Crystal  Symmetry  System  Functional  Result  experiment
VBeSi  P6_3/mmc  -  DFT-r2SCAN  bulk modulus 158 GPa  -
BaNiO2  P6/mmm  -  r²SCAN+U  density 6.10 g/cm³  -
FeV3O8  P1  -  r²SCAN+U, with HSE06's ε∞  static permittivity 39.6  -
LuS2(110)  P4/nmm  -  r²SCAN+rVV10  surface energy 0.73 J/m²  -
MgTlBi  P4/nmm  -  DFT-HSE06  calculated least direct gap 0.85 eV  -
RaBeSiS4  I222  -  DFT-r2SCAN  bulk modulus 36 GPa  -
TiTaO4  Pmn21  double counting: following, bands: r2scan, kelvin: 600, wavelength: 5000  r²SCAN+DMFT at 600 K with no U on the anions, paramagnetic  energy of the lowest plasmon by DMFT, for the best-conducting or the mean polarisation 1.98 eV  -
Ca2Y6SbSe7  Fm-3m  -  DFT-r2SCAN  density 5.33 g/cm³; energy above competing phases 14 meV/atom; cohesive energy 5.07 eV/atom; states at Fermi level 0.32 per eV per atom  -
Ba2U2O7  Imma  -  r²SCAN+U  shear modulus 54 GPa; Young's modulus 138 GPa  -
Fe2OsAl2Si3  P-1  -  DFT-r2SCAN  volume 12.8 Å³ per atom  -
Ta2W3Si10  I4/mmm  -  r²SCAN+rVV10  net moment 0.00 μB per atom  -
Y3Re5In  P6_3/mmc  -  DFT-r2SCAN  density 12.58 g/cm³; energy above competing phases 96 meV/atom; cohesive energy 6.03 eV/atom; states at Fermi level 0.60 per eV per atom  -
CdZnAs4  F222  temperature: 300  r²SCAN+rVV10  lattice thermal conductivity along c at 300 K by the Boltzmann equation in r2SCAN 4.85 W/(m K)  -
ScGeSbTe4  P2_1/m  -  Boltzmann equation in r²SCAN+rVV10  share of the lattice thermal conductivity that is tunnelling between modes at 300 K by the Boltzmann equation in r2SCAN 5.00 %; ratio of the best direction's lattice thermal conductivity to the worst's at 300 K by the Boltzmann equation in r2SCAN 5.14; lattice thermal conductivity in its worst direction at 300 K by the Boltzmann equation in r2SCAN 0.66 W/(m K); mean width of the phonons, as a share of their frequency, at 300 K by the Boltzmann equation in r2SCAN 1.40 %; mean lattice thermal conductivity at 300 K by the Boltzmann equation in r2SCAN 2.37 W/(m K)  -
RhCuAl2(111)  Fm-3m  -  DFT-r2SCAN  surface energy 1.58 J/m²  -
B1 hafnium monocarbide  -  -  DFT-r2SCAN  spin polarisation of the current, negative for the minority spin 0.00 %; lowest plasma frequency of any direction 3.74 eV; highest plasma frequency of any direction 3.74 eV; resistivity times mean free path 27.8 10⁻¹⁶ Ω m²; resistivity times mean free path, along the best axis 27.8 10⁻¹⁶ Ω m²; resistivity times mean free path, along the worst axis 27.8 10⁻¹⁶ Ω m²  -
TiNb3O8  P-4m2  -  DFT-r2SCAN  net moment 0.22 μB per atom  -
Pb3Bi2Te6  P3_112  -  derived from perturbation theory for the dielectric response (r²SCAN)  mean Born charge of Bi 8.25 e; largest principal refractive index 5.28  -
AgAuGa2S4  Pbam  -  r²SCANh  electronic permittivity 5.73; lowest optical vibration at Γ 19 cm⁻¹; highest vibration at Γ, with the longitudinal shift 400 cm⁻¹  -
WC-type vanadium mononitride  P-6m2  -  DFT-r2SCAN  energy of formation -1.35 eV per atom  VN (Fm-3m): formation enthalpy -52 kcal/mol (298 K)
lithium aluminum oxide  P4_12_12  -  a fit to the RPA's screening (on r²SCAN's bands)  inverse range of the screening 1.36 Å⁻¹  -
calcium metaborate  C2/c  -  DFT-r2SCAN  energy of formation -2.91 eV per atom  CaB2O4 (orthorhombic, Pbcn): formation enthalpy -2031 kJ/mol
NaCoPtO4  Imma  -  DFT-r2SCAN  shear modulus 53 GPa; Young's modulus 144 GPa  -
YMnNbO6  Cm  -  DFT-r2SCAN  lowest optical vibration at Γ 121 cm⁻¹  -